Simulation summary

| Crystal | System | Functional | Remark | Result |
|---|---|---|---|---|
| the aqueous cleavage of the Al-N bond of Al(OH)F(H2O)-NHAl(OH)2(H2O) (a cluster model of AlN) by H3PO4 | 3 further explicit waters, etchant at 1 mol/L, a path on which the metal first binds the new group | ωB97M-V/SMD//B3LYP-D4 | this method missed its lab check; rough, as its top isn't a saddle; the metal has fewer neighbors than in many solids, so may react far more easily than its film; the metal may hold too few waters; ωB97M-V's barriers on metals are below measured ones; forms with a further bridge, which can be much lower, were left out | gas-phase electronic part of the Gibbs energy barrier at 25 °C 77.6 kJ/mol; continuum solvation part of the Gibbs energy barrier at 25 °C 12.8 kJ/mol; zero-point part of the Gibbs energy barrier at 25 °C -18.1 kJ/mol; thermal enthalpy part of the Gibbs energy barrier at 25 °C 2.4 kJ/mol; entropic (-TΔS) part of the Gibbs energy barrier at 25 °C -6.5 kJ/mol |
| Si–Ge bond cleavage in SiF3-Ge(SiH3)3 (a cluster model of SiGe) by HF2⁻ in aqueous solution | 3 further explicit waters, etchant at 1 mol/L, associative path | ωB97M-V/SMD//B3LYP-D4 | this method missed its lab check; the vibrations don't confirm a saddle; ωB97M-V's barriers for Ge and SiGe are far above those from measured etch rates | gas-phase electronic part of the Gibbs energy barrier at 25 °C -92.3 kJ/mol; continuum solvation part of the Gibbs energy barrier at 25 °C 50.6 kJ/mol; zero-point part of the Gibbs energy barrier at 25 °C 7.0 kJ/mol; thermal enthalpy part of the Gibbs energy barrier at 25 °C 1.7 kJ/mol; entropic (-TΔS) part of the Gibbs energy barrier at 25 °C 52.7 kJ/mol |
| oxidation of the Si–Ge bond in the SiGe cluster model Si(GeH3)(OH)F-GeH3 by HO2⁻ in water | 3 further explicit waters, etchant at 1 mol/L, multistep oxidation | ωB97M-V/SMD//B3LYP-D4 | this method missed its lab check; ωB97M-V's barriers for Ge and SiGe are far above those from measured etch rates | gas-phase electronic part of the Gibbs energy barrier at 25 °C 77.3 kJ/mol; continuum solvation part of the Gibbs energy barrier at 25 °C -23.0 kJ/mol; zero-point part of the Gibbs energy barrier at 25 °C -8.3 kJ/mol; thermal enthalpy part of the Gibbs energy barrier at 25 °C 0.9 kJ/mol; entropic (-TΔS) part of the Gibbs energy barrier at 25 °C -0.8 kJ/mol |
| GeH(SiH3)(OH)–SiH3 + H2O (aqueous Ge–Si cleavage assisted by H3PO4, SiGe cluster model) | 3 further explicit waters, etchant at 1 mol/L, direct path with no adduct | ωB97M-V/SMD//B3LYP-D4 | this method missed its lab check; ωB97M-V's barriers for Ge and SiGe are far above those from measured etch rates | gas-phase electronic part of the Gibbs energy barrier at 25 °C 125.6 kJ/mol; continuum solvation part of the Gibbs energy barrier at 25 °C -10.7 kJ/mol; zero-point part of the Gibbs energy barrier at 25 °C -2.0 kJ/mol; thermal enthalpy part of the Gibbs energy barrier at 25 °C -1.6 kJ/mol; entropic (-TΔS) part of the Gibbs energy barrier at 25 °C 57.5 kJ/mol |
| aqueous cleavage of the Si-O bond of SiF-O at a corner of the cube Si8O12, whose other corners bear H (a cluster model of SiO2) by acid hydrolysis with H3O⁺ | 3 further explicit waters, etchant at 1 mol/L, associative path | ωB97M-V/SMD//B3LYP-D4 | this method missed its lab check; probably too high, as the hydronium must stay beside the bond | gas-phase electronic part of the Gibbs energy barrier at 25 °C 24.1 kJ/mol; continuum solvation part of the Gibbs energy barrier at 25 °C 17.5 kJ/mol; zero-point part of the Gibbs energy barrier at 25 °C 3.3 kJ/mol; thermal enthalpy part of the Gibbs energy barrier at 25 °C -4.8 kJ/mol; entropic (-TΔS) part of the Gibbs energy barrier at 25 °C 66.9 kJ/mol |
| HF/H3PO4-mediated aqueous cleavage of the Si-O bond, borosilicate glass cluster model Si(OH)3-OB(OH)2 | 3 further explicit waters, etchant at 1 mol/L, its parts already together, associative path | ωB97M-V/SMD//B3LYP-D4 | this method missed its lab check | gas-phase electronic part of the Gibbs energy barrier at 25 °C -38.4 kJ/mol; continuum solvation part of the Gibbs energy barrier at 25 °C 36.4 kJ/mol; zero-point part of the Gibbs energy barrier at 25 °C 7.1 kJ/mol; thermal enthalpy part of the Gibbs energy barrier at 25 °C -2.7 kJ/mol; entropic (-TΔS) part of the Gibbs energy barrier at 25 °C 61.6 kJ/mol |
| Si-C bond oxidation by H2O2(aq) (low-k organosilicate, cluster model Si(OSiH3)2(OH)-CH3) | 3 further explicit waters, etchant at 1 mol/L, multistep oxidation | ωB97M-V/SMD//B3LYP-D4 | this method missed its lab check; probably too high, as this functional overestimates saddles with a long O-O bond | gas-phase electronic part of the Gibbs energy barrier at 25 °C 76.4 kJ/mol; continuum solvation part of the Gibbs energy barrier at 25 °C 28.4 kJ/mol; zero-point part of the Gibbs energy barrier at 25 °C 7.1 kJ/mol; thermal enthalpy part of the Gibbs energy barrier at 25 °C -4.5 kJ/mol; entropic (-TΔS) part of the Gibbs energy barrier at 25 °C 66.8 kJ/mol |
| Si(OSiH3)F2–OSiH3 + H2O (aqueous Si–O cleavage assisted by H3PO4, SiO2 cluster model) | 3 further explicit waters, etchant at 1 mol/L, associative path | ωB97M-V/SMD//B3LYP-D4 | this method missed its lab check | gas-phase electronic part of the Gibbs energy barrier at 25 °C -63.1 kJ/mol; continuum solvation part of the Gibbs energy barrier at 25 °C 44.8 kJ/mol; zero-point part of the Gibbs energy barrier at 25 °C 8.7 kJ/mol; thermal enthalpy part of the Gibbs energy barrier at 25 °C -4.8 kJ/mol |